DFT results

When BaPtIn5 (P4/mmm) is calculated with WC, the density of states within about 0.2 eV of the Fermi level is 0.374 states/eV per atom.
When Ga3BSb4 (R3m) is calculated with HSE06 hybrid DFT, the density of states within about 0.2 eV of the Fermi level is 0.021 states/eV per atom.
We ran r2SCAN meta-GGA on CrTiCN (R3m) (at 7.5 GPa) and found that its density of states within about 0.2 eV of the Fermi level is 0.375 states/eV per atom, its mean Fermi velocity is 3.773 10⁵ m/s, its spin polarisation near the Fermi level is 51.09 % and its largest spin moment on one atom is 2.277 μB.
When TaNbWMo (I4/mmm) (-1.5% biaxial strain in the (001) plane, other dimensions held) is calculated with r2SCAN meta-GGA, the density of states within about 0.2 eV of the Fermi level is 0.584 states/eV per atom, the energy relative to the unstrained cell is 13.58 meV/atom and the mean in-plane stress, positive in tension is -9.037 GPa.